DFT results

Crystal  Space group  Case  Theory  Remark  Result
Hf replacing one Ni atom in the topmost atomic layer of the Ni-terminated (100) surface of δ-Ni2Si  -  b < a < c setting  r²SCAN+rVV10 on rescaled rev-vdW-DF2 geometries  the same calculation in rev-vdW-DF2 missed its lab check on pure metals  segregation energy relative to the equivalent site 4.4 Å below the surface (negative if this site is favored) -0.54 eV
cubic Si  #227  As replacing Si at the coherent twin interface with (111) twin plane, q = +1  HSE06 on r²SCAN geometries  not checked against measurements  ΔE_seg (site adjacent to the fault plane, nearest position, negative = segregation favored) -0.013 eV
hexagonal ZnO  #186  Ag_Zn at the (10-10) IDB* inversion domain boundary, q = -1  HSE06 on r²SCAN geometries  not checked against measurements  ΔE_seg (site adjacent to the fault plane, nearest position, negative = segregation favored) -0.128 eV
cubic AlSb  #216  gallium replacing aluminum at the intrinsic stacking fault on the (111) plane, q = 0  HSE06 on r²SCAN geometries (VASP)  not checked against measurements  ΔE_seg (site adjacent to the fault plane, nearest position, negative = segregation favored) 0.007 eV; E_seg at the most stable site near the fault, negative for binding 0.004 eV
cubic GaSb  #216  yttrium replacing gallium at the intrinsic stacking fault on the (111) plane, q = 0  HSE06 on r²SCAN geometries  not checked against measurements  ΔE_seg (site adjacent to the fault plane, nearest position, negative = segregation favored) -0.162 eV
GaAs  F-43m  Mg on Ga's site at the intrinsic stacking fault on (111), charge -1  PBEsol on rescaled r²SCAN geometries (VASP)  not checked against measurements; uncertain by about 0.005 eV from the potential step across the fault  dopant segregation energy at the site closest to the fault plane, taken from the side of the polar fault with the lower dopant energy, negative values meaning segregation is favored -0.038 eV
cubic W  #229  Nb substituting for W at the unstable stacking fault for 1/2[11-1] slip on (112)  r2SCAN  not checked against measurements  ΔE_seg (site adjacent to the fault plane, nearest position, negative = segregation favored) -0.037 eV
cubic Al3Sc  #221  Cu substituting for Al at the (111) superlattice intrinsic stacking fault (SISF), R = 1/3[-1-12]  PBEsol on r²SCAN geometries  not checked against measurements  ΔE_seg (site adjacent to the fault plane, nearest position, negative = segregation favored) -0.137 eV
SiC  P63mc  O on Si's site at the stacking fault (4,1) on (0001), 4H polytype, Zhdanov numbers counted towards the Si face, charge 0  HSE06 on r²SCAN geometries (VASP)  not checked against measurements  stacking-fault segregation energy (site closest to the fault plane, bulk h-site reference, negative if favorable) 0.004 eV; segregation energy at the most stable site near the fault (relative to the bulk hexagonal site, negative if bound) -0.012 eV
cubic InP  #216  thallium replacing indium at the intrinsic stacking fault on the (111) plane, q = 0  PBEsol on rescaled r²SCAN geometries (VASP)  not checked against measurements  ΔE_seg (site adjacent to the fault plane, nearest position, negative = segregation favored) 0.010 eV; E_seg at the most stable site near the fault, negative for binding 0.001 eV
cubic InSb  #216  manganese replacing indium at the intrinsic stacking fault on the (111) plane, q = -1  r2SCAN  not checked against measurements  dopant segregation energy at the site closest to the fault plane, taken from the side of the polar fault with the lower dopant energy, negative values meaning segregation is favored 0.006 eV; dopant segregation energy at the most favorable site near the fault, taken from the side of the polar fault with the lower dopant energy, negative values meaning segregation is favored -0.006 eV
cubic Nb  #229  He interstitial at the (112) coherent twin boundary, translated along the interface relative to the ideal geometry  RPBE on r²SCAN geometries  not checked against measurements; may not be converged with the cell's size  defect–fault interaction energy at the energetically preferred fault site, negative if attractive 0.052 eV; E_seg at the most stable site near the fault, negative for binding 0.064 eV
GaN  F-43m  Ge on Ga's site at the intrinsic stacking fault on (111), charge +1  r2SCAN  not checked against measurements  dopant segregation energy at the site closest to the fault plane, taken from the side of the polar fault with the lower dopant energy, negative values meaning segregation is favored 0.086 eV; dopant segregation energy at the most favorable site near the fault, taken from the side of the polar fault with the lower dopant energy, negative values meaning segregation is favored 0.006 eV
cubic Au  #225  zirconium replacing gold at the intrinsic stacking fault on the (111) plane  RPBE on rescaled r²SCAN geometries (VASP)  not checked against measurements  ΔE_seg (site adjacent to the fault plane, nearest position, negative = segregation favored) 0.034 eV; E_seg at the most stable site near the fault, negative for binding 0.002 eV
cubic Ge  #227  S replacing Ge at the coherent twin interface with (111) twin plane, q = 0  HSE06 on r²SCAN geometries (VASP)  not checked against measurements; a lower structure may be missing  ΔE_seg (site adjacent to the fault plane, nearest position, negative = segregation favored) -0.176 eV
cubic Mo  #229  Cd substituting for Mo at the unstable stacking fault for 1/2[1-11] slip on (110)  r2SCAN  not checked against measurements  ΔE_seg (site adjacent to the fault plane, nearest position, negative = segregation favored) -0.760 eV; change in fault energy per 1% of sites, estimated for a dilute random solid solution -32.2 mJ/m²